{"formula": "In₂TeSe", "sg": "P-6m2, hexagonal", "xc": "r²SCAN+D4", "mean atomic volume [Å^3/atom]": 33}
{"formula": "Ga₄GeSb₂Te", "sg": "I-42m, tetragonal", "xc": "MACE-MPA-0 (machine-learned potential)", "bulk modulus B0 [GPa]": 48}
{"formula": "AgAlO₂", "sg": "I-42d, tetragonal", "xc": "LDA (VWN)", "remark": "doubtful: it includes the strain energy of another functional's geometry", "energy difference ΔE with respect to the R-3m phase [meV atom⁻¹]": 179.7}
{"formula": "TiAu₂", "sg": "P2/m, monoclinic", "xc": "r2SCAN", "total magnetic moment per atom [μ_B/atom]": 0.5}
{"formula": "TiNb₂RuN₂", "sg": "Imm2, orthorhombic", "xc": "LDA", "remark": "doubtful: it includes the strain energy of another functional's geometry", "formation energy per atom [eV/atom]": -1.0}
{"formula": "Ca₂Rh₃Co", "sg": "R-3m, rhombohedral", "xc": "r2SCAN", "calculated energy band gap [eV]": 0.0}
{"formula": "Cs₂Li₄Br₅Cl", "sg": "I-42m, tetragonal", "case": "at 1.5 GPa", "xc": "r2SCAN", "calculated energy band gap [eV]": 5.6}
{"formula": "MgYSn₂", "sg": "P4/mmm, tetragonal", "xc": "HSEsol", "mean atomic volume [Å^3/atom]": 24}